Ir4LaGe6 (I-42m, tetragonal) by r2SCAN meta-GGA -> electric field gradient V_zz at La 19.2 ×10²¹ V/m², electric field gradient asymmetry η at the lanthanum nucleus 0.00, magnitude of C_Q(La) 95.8 MHz, max. NQR freq. (La) 20.5 MHz